{"formula": "alpha-VSr2O4", "sg": "I4/mmm", "case": "(110)-plane biaxial strain: +1.5%, cell clamped out of plane", "xc": "DFT (r2SCAN)", "mean distance to the closest neighbouring atom [Å]": 2.127, "shortest V nearest-neighbour distance [Å]": 1.914, "distance from V to its farthest first-shell neighbor [Å]": 2.019}